Formula  Symmetry  Case  Method  RPA-corrected nickel vacancy formation energy [eV]
L10 NiPt  P4/mmm, #123  neutral Ni-site vacancy  r²SCAN with the RPA's correction  1.27